Calculated properties

[PBE] MoPt in Pmma, (100) surface, 11.2 Å film: surface energy = 2.30 J/m²
[SevenNet-0 (machine-learned potential)] rock-salt ZnO in Fm-3m, (001) surface, 12.8 Å film: surface energy = 0.56 J/m²
[PBEsol+D3] rock-salt BaSe in Fm-3m, No. 225, (110)-oriented surface, 13.9 Å film (remark: doubtful: it includes the strain energy of another functional's geometry): surface energy = 0.76 J/m²
[MEAM (force field)] orthorhombic CoNi2Al3 in Cmmm, No. 65, (100)-oriented surface, 8.1 Å film: surface energy = 1.49 J/m²
[rVV10] orthorhombic LiFe2ZnAs2 in Pmma, No. 51, (110)-oriented surface, 5.8 Å film (remark: doubtful: it includes the strain energy of another functional's geometry): surface energy = 1.27 J/m²
[PET-MAD-S 1.6 (machine-learned potential)] orthorhombic TaNbAsP in Imm2, No. 44, (100)-oriented surface, 10.1 Å film: surface energy = 2.49 J/m²
[PBE] BaNi2As2 in C2/m, (001) surface, 11.7 Å film: surface energy = 0.61 J/m²
[PBE] orthorhombic CoNiGeSi in Pmn21, No. 31, (010)-oriented surface, 10.5 Å film (remark: doubtful: it includes the strain energy of another functional's geometry): surface energy = 2.00 J/m²
[SevenNet-l3i5 (machine-learned potential)] RhCo4Ni2 in R3m, (11-20) surface, 5.1 Å film: surface energy = 2.35 J/m²
[PBE] alpha′-CoFe, (110)-oriented surface, 7.9 Å film (remark: doubtful: it includes the strain energy of another functional's geometry): surface energy = 2.27 J/m²
[PET-OMat-S (machine-learned potential)] orthorhombic TiNiSi, (100)-oriented surface, 12.2 Å film: surface energy = 2.51 J/m²
[PBE] δ-AuSn in P63/mmc, No. 194, (11-20)-oriented surface, 8.6 Å film (remark: doubtful: it includes the strain energy of another functional's geometry): surface energy = 0.55 J/m²
[PET-MAD-S 1.6 (machine-learned potential)] delta′-Ti2N in I41/amd, No. 141, (100)-oriented surface, 10.3 Å film: surface energy = 2.14 J/m²
[PBE] antifluorite Na2O, (111)-oriented surface, 9.6 Å film: surface energy = 0.38 J/m²
[LDA] hexagonal Hf3Sb in P63/mmc, No. 194, (0001)-oriented surface, 5.2 Å film (remark: doubtful: it includes the strain energy of another functional's geometry): surface energy = 1.49 J/m²
[PET-MAD-S 1.6 (machine-learned potential)] orthorhombic TaW in Cmmm, No. 65, (100)-oriented surface, 9.7 Å film: surface energy = 3.51 J/m²
[PBEsol] orthorhombic NiSi in Pmmn, No. 59, (001)-oriented surface, 9.4 Å film: surface energy = 2.16 J/m²
[PBE] CrNiTe2 in P-3m1, (11-20) surface, 4.0 Å film (remark: doubtful): surface energy = 0.16 J/m²
[PBEsol] orthorhombic WMoSi4 in Cmmm, No. 65, (010)-oriented surface, 7.8 Å film: surface energy = 2.65 J/m²
[PBEsol] orthorhombic W2Co2BAs in Pmn21, No. 31, (100)-oriented surface, 6.8 Å film: surface energy = 2.82 J/m²
[PBEsol] trigonal CaCd2Sb2 in P-3m1, No. 164, (10-11)-oriented surface, 7.1 Å film: surface energy = 0.56 J/m²
[PBEsol] tetragonal Ca4AsSbO in I4mm, No. 107, (100)-oriented surface, 6.8 Å film: surface energy = 0.95 J/m²
[LDA] rhombohedral Sb in R-3m, (0001) surface, 11.0 Å film: surface energy = 0.36 J/m²
[PBEsol] rhombohedral AuAg6 in R-3, No. 148, (11-20)-oriented surface, 11.4 Å film: surface energy = 1.17 J/m²
[PBEsol] orthorhombic PdNiSi2 in Pmn21, No. 31, (100)-oriented surface, 5.1 Å film: surface energy = 1.72 J/m²
[PBEsol] α-cristobalite SiO2, (001)-oriented surface, 8.9 Å film (remark: doubtful: it includes the strain energy of another functional's geometry): surface energy = 2.02 J/m² [measured: SiO2 (amorphous): mean surface energy 0.26 J/m² (296 K, total surface energy (enthalpy), heat of solution)]
[PBEsol] monoclinic GaAl2 in C2/m, No. 12, (100)-oriented surface, 14.1 Å film: surface energy = 0.74 J/m²
[LDA] CaF2 in Fm-3m, (111) surface, 9.2 Å film: surface energy = 0.56 J/m² [measured: surface energy 0.45 J/m² (fluorite, single crystal, (111) face, cleavage)]
[CHGNet 0.3.0 (machine-learned potential)] tetragonal HfTiO4 in P-421m, No. 113, (100)-oriented surface, 7.0 Å film: surface energy = 0.84 J/m²
[PBEsol] Sr2FeO3Cl in P4/nmm, (100) surface, 7.7 Å film (remark: not the ground state): surface energy = 0.76 J/m²
[r²SCAN+rVV10] orthorhombic ZrTi3O8 in Cmmm, No. 65, (100)-oriented surface, 9.9 Å film: surface energy = 1.23 J/m²
[PBEsol] FeB-type TiSi in Pnma, No. 62, (100)-oriented surface, 9.6 Å film (remark: doubtful: it includes the strain energy of another functional's geometry): surface energy = 2.77 J/m²